Simulation summary

Within r²SCAN, tetragonal LiMg₃Co₄Mn₈S₁₆ (space group No. 115) is found to have a volume per atom of 20.6 Å3/atom.